Computed values

compound & symmetry & functional & largest sphere-integrated spin magnetic moment [μB] \\
\hline
Fe3ZnSb12 & R-3 & r²SCAN & 1.68 \\
Bi$_{2}$ZnVO$_{6}$ & P4mm & r²SCAN+U & 0.71 \\
Fe$_{3}$Cl$_{8}$ & C2/m & r²SCAN+U+rVV10 & 3.84 \\
Na$_{3}$MnIn$_{3}$Br$_{8}$ & R$\bar{3}$m & r²SCAN+U+rVV10 & 4.59 \\